{"compound": "TiN(100) (clean surface)", "system": "tetrakis(dimethylamido)hafnium adsorbed on a full inhibitor layer of aniline (bound by aniline → C6H6N* + ½ H2; 4.5 per nm²), less one molecule per cell,, 1.78 nm² cell", "method": "rev-vdW-DF2//r²SCAN+rVV10", "remark": "not checked against measurements", "E_ads of the molecule (negative = bound) [eV]": -0.59}
{"compound": "a-GaZnO (Ga:Zn = 2:1)", "system": "Zn atom (neighbours O at 1.94, 1.99, 2.02 and 2.02 Å; nearest metal Zn at 2.89 Å; 4.64 Å from the defect) at an O vacancy (charge +1; the missing O was bonded to 2 Ga and 1 Zn; nearest metals Ga at 1.5 Å, Zn at 2.3 Å, Ga at 2.4 Å, Ga at 3.0 Å and Ga at 3.1 Å)", "method": "HSE06 on r²SCAN geometries", "remark": "not checked against measurements; a learned potential made the glass; the isotropic part lacks core polarization; this form is never the stable one in HSE06", "isotropic value of the ⁶⁷Zn hyperfine A tensor [MHz]": 11.3, "smallest-magnitude principal value of the ⁶⁷Zn hyperfine tensor [MHz]": 10.6, "⁶⁷Zn hyperfine tensor eigenvalue of second-largest magnitude [MHz]": 11.1, "⁶⁷Zn hyperfine principal value (largest in magnitude) [MHz]": 12.2}
{"compound": "diamond-cubic Ge", "space_group": "Fd-3m", "system": "Si on Ge's site next to interstitial H, at the measured lattice, charge -1, C3v symmetry", "method": "r2SCAN meta-GGA", "remark": "the cell may be too small", "H–Si bond length at the defect (64-site supercell, single k-point) [Å]": 1.554, "net μ_spin [μB]": 0}
{"compound": "(0001) surface of AlN, three quarters of its topmost aluminum atoms capped by NH2 and the remainder by NH3, after exchanging 9.0 NH2 per square nanometer for chlorine", "system": "removal of one surface atom as AlCl3(g), 1.00 nm² cell", "method": "rev-vdW-DF2//r²SCAN+rVV10", "remark": "not checked against measurements; an upper bound; the polar slab has an unscreened field", "energy required for removal at the least strongly held site found, any ligands being taken from the surface [eV]": 4.35}
{"compound": "a-InGaZnO4 (cooling rate 270 K/ps)", "system": "O atom (bonded to 1 In, 1 Ga and 2 Zn; 3.70 Å from the defect) at an O vacancy holding two H (charge +2; as one H on metal and a hydroxyl; the missing O was bonded to 2 In and 2 Ga; nearest metals Ga at 1.8 Å, In at 2.0 Å, Ga at 2.4 Å, In at 2.6 Å and In at 3.7 Å)", "method": "r2SCAN meta-GGA", "remark": "not checked against measurements; a learned potential made the glass; without the cell's charged background, about 0.2 eV higher per unit of positive charge; with the core hole its sign may differ", "initial-state O 1s core-level binding energy shift relative to the O average in the defect-free film [eV]": 0.58, "initial-state O 1s core-level binding energy shift relative to the same atom in the defect-free structure [eV]": 0.21}
{"compound": "the reaction Ru(EtCp)* + O* → Ru(cyclo[C(CH2CH3)CCHCHCH])* + OH* on Ru(10-15)", "method": "RPBE//rev-vdW-DF2", "remark": "this method puts whole depositions too far uphill", "reaction energy with each species adsorbed separately [eV]": 0.70}
{"compound": "amorphous SiO2 with 4.1 OH per nm²", "system": "reaction [CHO2]* + HfCl4 → Cl* + [CHO2]HfCl3 at a full inhibitor layer of HCOOH (bound by HCOOH + OH* → CHO2* + H2O; 4.1 per nm²), less one molecule per cell,, 1.45 nm² cell, gas at 10 Pa", "method": "transition-state theory on r²SCAN+rVV10", "remark": "not checked against measurements; an unconfirmed saddle; one patch of a glass that a learned potential made; the slab has a lower form; with estimated vibrations", "log10 of the net turnover frequency in s⁻¹ at 150 °C, neglecting competing reactions": 2.3, "log10 of the net turnover frequency in s⁻¹ at 250 °C, neglecting competing reactions": 2.6, "log10 of the net turnover frequency in s⁻¹ at 350 °C, neglecting competing reactions": 2.1}
{"compound": "loss of H⁺ from [Ru(C2H6O7P2)(H2O)4]⁺ to give [Ru(C2H5O7P2)(H2O)4] in water", "system": "ligand, in any protonation state: 1-hydroxyethane-1,1-diphosphonate", "method": "LC-ωPBE-D3(BJ)/SMD//B3LYP-D4 with no outer waters and a literature proton hydration energy", "remark": "the same calculation in ωB97M-V/SMD missed its lab check; the method's mean absolute error on like measurements is 4.1 log units", "−log Ka at 25 °C": 1.5}
{"compound": "ferroelectric o-phase (Pca21) Hf0.5Zr0.5O2 (001) layer between two grounded Ti-terminated TiN (111) contacts", "system": "10 cation planes thick, ordered alloy, rock-salt TiN strained to fit the film, abrupt single-domain model, polarization counted from cubic fluorite", "method": "r²SCAN+rVV10", "remark": "not checked against measurements; the film became distorted at an interface", "out-of-plane electric field in the film (negative when opposite to the polarization) [MV/cm]": -1.6}
{"compound": "gas-phase reaction Al(CH3CH2CH2CH2)(CH3)2 → Al(C2H5)(CH3)2 + C2H4", "method": "optB88-vdW//PBE0-D3(BJ)", "remark": "the same calculation in ωB97M-V missed its lab check on main-group barriers", "enthalpy barrier at 298 K for one step [kJ mol⁻¹]": 139.4}
{"compound": "amorphous MoO3 with 4.1 OH per nm² (a model of molybdenum's native oxide)", "system": "reaction MoCl5 → MoCl4* + Cl* at a full inhibitor layer of butanethiol (bound by BuSH + OH* → C4H9S* + H2O; 4.1 per nm²), less one molecule per cell,, 1.46 nm² cell", "method": "r²SCAN+rVV10", "remark": "not checked against measurements; a structure isn't fully relaxed; from a constrained structure, not a true saddle; may be too low, as electrons probably enter the slab's coarsely sampled conduction band; one patch of a glass that a learned potential made", "ΔE‡ relative to the separated reactants [eV]": -0.06, "activation energy from the adsorbed state [eV]": 0.82, "ETS(inhibited) − ETS(uninhibited), each at its best site [eV]": 0.72}
{"compound": "zinc-blende GaAs", "space_group": "F-43m", "system": "interstitial Mo, neutral", "method": "HSE06 hybrid DFT", "remark": "from a small supercell, whose images affect the defect strongly", "diagonal element of the isotropic on-site force-constant matrix of Mo [eV/Å²]": 11.6}
{"compound": "reaction Ni(CH2CHCH2)(Cp)* + H* → Ni(Cp)* + CH3CHCH2* on Ni-terminated δ-Ni2Si(100) (axes b < a < c)", "method": "rev-vdW-DF2", "remark": "this method missed its lab check; only an estimate, as no saddle converged", "barrier height from the separately adsorbed reactants [eV]": 0.77}
{"compound": "the reaction CCHCHCHCC* → CCCHCHCC* + H* on Al/Ni-terminated NiAl(110)", "method": "harmonic transition-state theory on RPBE//rev-vdW-DF2", "log10 k_fwd (s⁻¹) at 200 °C": 0.8, "log10 k_fwd (s⁻¹) at 300 °C": 3.0, "log10 k_fwd (s⁻¹) at 400 °C": 4.5, "log10 of the reverse rate constant in s⁻¹ at 300 °C, per site at unit coverages": 5.4}
{"compound": "TiO2/SiO2 superlattice (rutile phase, (001) stacking)", "system": "2 and 2 cation planes in turn, stress-free, space group P-421m, the ideal rutile cell's axes a ≤ b, single domain at 0 K and fixed strain", "method": "DFT-LDA", "remark": "the same calculation in r2SCAN+rVV10 missed its lab check; functionals disagree on whether it's polar; undoped rutile TiO2 comes out much too soft", "average static dielectric constant": 680, "cross-plane static dielectric constant κ": 26.2, "εs along a": 1000, "b-axis static k value": 1000, "total (ionic + electronic) dielectric constant in the c direction": 26.2}
{"compound": "diamond cubic elemental silicon", "space_group": "Fd-3m, cubic", "system": "defect pair of substitutional Au and substitutional C (Au_Si–C_Si), charge -1, spin 1, about C3v symmetry, nucleus: C with 3 Si at 1.92 Å and 1 Au at 2.26 Å, part of the defect, 2.26 Å from the atom with the most spin", "method": "r²SCAN on HSE06 geometries", "Voronoi spin population of the atom [electrons]": 0.024}
{"compound": "a-GaZnO (Ga:Zn = 1:2)", "system": "O atom (neighbours Ga at 1.81 Å (which has 4 O), Zn at 1.97 Å (4 O), Zn at 2.00 Å (4 O); 2.54 Å from the defect) at interstitial H (charge -1; as H on metal; nearest metals Ga at 1.5 Å, Zn at 2.2 Å, Zn at 2.3 Å, Zn at 2.9 Å and Zn at 3.4 Å)", "method": "r2SCAN meta-GGA", "remark": "not checked against measurements; a learned potential made the glass; usually not the lowest form at this charge; without the cell's charged background, about 0.2 eV higher per unit of positive charge; with the core hole its sign may differ", "initial-state O 1s core-level binding energy shift relative to the O average in the defect-free film [eV]": -0.22, "initial-state O 1s core-level binding energy shift relative to the same atom in the defect-free structure [eV]": -1.09}
{"compound": "interstitial O in non-crystalline Ga-Zn oxide of metal ratio Ga:Zn = 1:1", "system": "at a site where it rests at charge 0 as a peroxide ion, with O bonded to Ga at 1.91 Å, Zn at 2.00 Å, and O bonded to Ga at 1.89 Å, Zn at 2.32 Å", "method": "HSE06 (relaxed in HSE06)", "remark": "a learned potential made the glass; not checked against measurements, and a related check on crystals missed; one site in one model; a lower form of another sort isn't counted", "(0/-) charge transition level below the CBM [eV]": 0.92, "(-/2-) charge transition level below the CBM [eV]": 2.05, "(0/-) charge transition level above the VBM [eV]": 2.03, "(-/2-) charge transition level above the VBM [eV]": 0.90}
{"compound": "rutile germanium(IV) oxide", "system": "substitutional In impurity at the Ge site (In_Ge), charge -1, no free-carrier scattering, 1e20 defects/cm³, averaged over directions", "method": "PBEsol (partly with r²SCAN force constants) + T-matrix and Boltzmann transport", "remark": "the same calculation in r2SCAN missed its lab check on dopants that give free carriers; the defect's scattering is probably a little low", "lattice thermal conductivity reduction at 300 K [%]": 21, "additional thermal resistivity at 300 K [m K/kW]": 6.0}
{"compound": "cubic strontium titanium trioxide", "system": "Ni interstitial defect (Ni_i)", "method": "DD-RSH-CAM", "remark": "a lower state may be missing; this method missed its lab check on levels", "emission FWHM at 300 K for hole capture in charge state +1 [eV]": 0.81}
{"compound": "gaseous W(CO)4(PF3)⁺", "system": "cation of: tetracarbonyl(trifluorophosphine)tungsten", "method": "ωB97M-V//ωB97X-D3(BJ)", "multiplicity of the most stable spin state": 2}
{"compound": "amorphous WO3 with 4.1 OH per nm² (a model of tungsten's native oxide)", "system": "reaction O-H* + HfCp(NMe2)3 → O-Hf(C5H5)(NMe2)2* + HNMe2 (HfCp(NMe2)3 = (cyclopentadienyl)tris(dimethylamido)hafnium), 1.46 nm² cell, gas at 10 Pa", "method": "transition-state theory on r²SCAN+rVV10", "remark": "this method missed its lab check on sticking probabilities; an upper limit; no saddle was found; one patch of a glass that a learned potential made", "base-10 logarithm of the reactive sticking coefficient, 250 °C": 0.0}
{"compound": "amorphous HfO2 with 6.7 OH per nm²", "system": "reaction O-H* + HfCp(NMe2)3 → O-Hf(C5H5)(NMe2)2* + HNMe2 (HfCp(NMe2)3 = (cyclopentadienyl)tris(dimethylamido)hafnium) at a full inhibitor layer of ethanol (bound by EtOH + OH* → C2H5O* + H2O; 5.9 per nm²), 1.19 nm² cell", "method": "ωB97M-V//r²SCAN+rVV10", "remark": "not checked against measurements; a surface atom is drawn up, over an unknown barrier; an unconfirmed saddle; one patch of a glass that a learned potential made", "ΔE‡ relative to the separated reactants [eV]": 1.59, "activation energy from the adsorbed state [eV]": 2.48, "ETS(inhibited) − ETS(uninhibited), each at its best site [eV]": 3.40}
{"compound": "gaseous AgBr", "system": "name: silver monobromide", "method": "ωB97M-V without VV10//ωB97X-D3(BJ)", "remark": "not checked against measurements", "rotationally averaged electronic polarisability in the static limit [Å^3]": 7.42}